First-principles data

We ran r²SCAN on FeNi3Pt (Imm2) and found that its density of electronic states g(E) within roughly 0.2 eV on either side of the Fermi level is 0.836 states/eV per atom, its near-E_F spin polarization is -63.22 % and its largest local magnetic moment (spin contribution) is 3.163 μ_B.